We ran HSE on BaMg2Si2O7 in Cmcm and found that its computed least direct gap is 6.25 eV.
As measured, RuP4 (r, CdP4 type, P21/c) has a band gap of 0.38 eV (powder, 300 to 500 K, thermal gap, twice the resistivity activation energy, resistivity vs temperature). When ruthenium tetraphosphide in P2_1/c is calculated with HSE, the computed least direct gap is 2.08 eV.
We ran HSE on NaAg3Ti2Se6 in Cm and found that its computed least direct gap is 1.17 eV.
We ran GGA-PBEsol on Cs3AgAl4O8 in P-1 and found that its computed least direct gap is 2.98 eV.
We ran HSE on CsFeAl2F9 in C2/c and found that its computed least direct gap is 4.51 eV.
When GeSe2 (P21/c) is measured, the band gap is 2.5 eV (crystalline). When GeSe2 (amorphous) is measured, the optical gap is 2.2 eV (optical absorption). When GeSe2 in Ibam is calculated with HSE, the computed least direct gap is 2.05 eV and the computed band gap with spin-orbit coupling is 1.82 eV.
In experiments on CuInS2 (I-42d), the band gap is 1.53 eV (chalcopyrite). When chalcopyrite CuInS2 in I-42d is calculated with HSE, the computed least direct gap is 1.20 eV.
When GaRuO4 in P2_1/c is calculated with HSE, the computed least direct gap is 1.79 eV.
When InSb2Se4Cl in C2/m is calculated with HSE, the computed least direct gap is 1.70 eV and the computed band gap with spin-orbit coupling is 1.49 eV.
We ran HSE on Ag2MgSiTe4 in I-4 and found that its computed least direct gap is 1.78 eV.
Measurements on Bi2O3 (phase not stated) find a band gap of 2.8 eV (300 K, direct). Measurements on Bi2O3 (α (bismite), P21/c) find a density of 9.37 g/cm³ (calculated from unit cell, X-ray density). Measurements on Bi2O3 (β, tetragonal, P-421c) find a band gap of 2.58 eV. When bismuth trioxide in Pnma is calculated with r²SCANh, the computed least direct gap is 3.07 eV, the computed band gap with spin-orbit coupling is 2.78 eV, the density is 9.30 g/cm³ and the energy above competing phases is 56 meV/atom.
When beryllium selenate in I-4 is calculated with HSE, the computed least direct gap is 6.99 eV and the computed band gap with spin-orbit coupling is 6.56 eV.
We ran HSE on Al3Ge10P3 in Pmm2 and found that its computed least direct gap is 0.96 eV and its computed band gap with spin-orbit coupling is 0.82 eV.
When Li2HfTiIr2GeSi in P-4m2 is calculated with HSE, the computed least direct gap is 2.37 eV.
We ran HSE on MgHgS2 in P-4m2 and found that its computed least direct gap is 2.08 eV and its computed band gap with spin-orbit coupling is 2.07 eV.
We ran HSE on Li2AlNb2VO10 in I4/m and found that its computed least direct gap is 3.24 eV.